Simulation summary

Crystal & System & Method & Remark & Band position (harmonic approximation) [cm⁻¹] \\
\hline
Si(001)-(2×1) slab with the remaining surface sites passivated by hydrogen & band of the umbrella of SiH3 bonded to Ge (one mode per cell) at the reacting site after the step SiH3Cl(g) → SiH3* + Cl* (at the two atoms of one dimer (bare Ge and bare Ge)), cell covering 2.4 square nanometres & rev-vdW-DF2 & the product may have lower forms & 820 \\
hydroxylated α-cristobalite SiO$_{2}$(101) (single silanols, 4.9 OH/nm²) & band of the O-H stretch of OH bonded to Hf (one mode per cell) at the reacting site after the step Hf-O-H* + HfCl4 → Hf-O-HfCl3* + HCl (earlier: HfCl4 binds at O-H and loses Cl as HCl, then H2O replaces the grafted group's Cl with OH, releasing HCl (three times)), cell covering 1.6 square nanometres & GGA-PBEsol & such values missed their lab check in r2SCAN+rVV10; the product may have lower forms & 3755 \\